* CsScTe2 (cesium scandium telluride) (R-3m): LAK computed band gap E_g 1.24 eV
* In4N2PSb (P3m1), on the lattice of In4N2PAs: hybrid DFT (HSE06) computed band gap E_g 0.00 eV